Calculated properties

GaSb, (110) film, ~9 Å thick by LDA => electron affinity (EA) 4.32 eV